Computed values

| crystal | space group | system | functional | result |
|---|---|---|---|---|
| o-hafnium(IV) oxide | Pca2$_{1}$, no. 29 | uniaxially strained by -1% along [010] | r²SCAN | distance from hafnium to the furthest atom in its first coordination sphere 2.234 Å; mean transverse normal strain 0.283 % |
| orthorhombic Hf$_{3}$ZrTi$_{2}$Au$_{3}$Cu$_{3}$ | Cmm2, no. 35 | uniaxially strained by -1.2% along [001] | r²SCAN | distance from hafnium to the furthest atom in its first coordination sphere 3.378 Å; mean transverse normal strain 0.456 % |
| monoclinic Hf$_{2}$SnSSe$_{5}$ | Cm, no. 8 | uniaxially strained by +3% along [010] | r2SCAN+D3(BJ) | distance from hafnium to the furthest atom in its first coordination sphere 2.736 Å; mean transverse normal strain -0.724 % |
| orthorhombic ordered Hf$_{0.75}$Ti$_{0.25}$Ir | Imm2, no. 44 | -0.5% (100) biaxial strain | r²SCAN | distance from hafnium to the furthest atom in its first coordination sphere 3.507 Å; (100) out-of-plane strain 0.333 % |